CaGa₇ [Fm3̄m, #225], wavelength: 633, thickness: 10 by PBEsol, for the best-conducting or the mean polarisation -> Epl of the lowest plasmon mode (best-conducting or average polarization) 13.48 eV
Au₅HgKS₄ [P2/m, #10] by r2SCAN meta-GGA -> volume per atom 30.7 Å3/atom
MgO₄Sc₂ [Imma, #74] by r2SCAN meta-GGA (remark: without LO-TO splitting) -> maximum zone-center phonon frequency (no LO-TO splitting) 704 1/cm
GaInSrTe₄ [I222, #23] by HSE06 hybrid DFT -> enthalpy of formation -0.87 eV atom⁻¹